crystal, space group, system, method, remark, specific surface energy [J m⁻²]
GaAlTe3, Cc, (110) surface, r2SCAN+rVV10, may be polar, 0.55
Ti₂CSb, No. 194, (101̄1) slab, r²SCAN, -, 1.41
CaYMg₆, No. 123, (100) slab, r²SCAN, -, 0.84
AgSi₁₅B₈P₈, No. 5, (223̄) slab, r²SCAN, -, 1.49
trinickel boride (Ni₃B), No. 62, "(021) slab, spin-paired calculation", r2SCAN+rVV10, -, 2.92
V₂₀Si₄C₇As, No. 35, (221) slab, r²SCAN, -, 2.67
Ga₄Sb₃As, No. 215, (110) slab, r2SCAN+rVV10, -, 0.69
TaSi, No. 71, (101) slab, r²SCAN, -, 2.87
BaW2O6, C2/m, (111) surface, r²SCAN, -, 0.63
Ti₂SnO₆, No. 136, (110) slab, r²SCAN, -, 0.77
MoMn₃B₄, No. 6, (012) slab, r²SCAN, -, 2.54
LiGe2N3, Cmc21, (110) surface, r2SCAN+rVV10, -, 1.71
Ni₅Al₃, No. 65, "(110) slab, spin-paired calculation", r²SCAN, -, 2.29
RhAuSn₂, No. 164, (101̄0) slab, r²SCAN, -, 0.95
tetragonal tungsten disilicide, -, (110) slab, r2SCAN+rVV10, -, 2.74
AgZnGaSe3, Cc, (13-3) surface, r²SCAN, -, 0.34
Hf2CoCuSn2, I-42d, "(102) surface, no spin", r²SCAN, -, 2.00
MoGa₁₅Ge₄Sb₈Te₄, No. 1, (011̄) slab, r2SCAN+rVV10, -, 0.75
Tb(SO₃)F, No. 11, (001) slab, r²SCAN, -, 0.71
K₃BiTe₃, No. 198, (210) slab, r²SCAN, -, 0.24
Hf4NiN2, Cmcm, "(130) surface, no spin", r²SCAN, -, 1.93
K₃GdBr₆, No. 5, (001) slab, r2SCAN+rVV10, may be polar, 0.31
LaSnO, P4/nmm, (102) surface, r2SCAN+rVV10, -, 0.89
Bi₂(SeO₃)₂(SeO₄), No. 15, (310) slab, r²SCAN, -, 0.28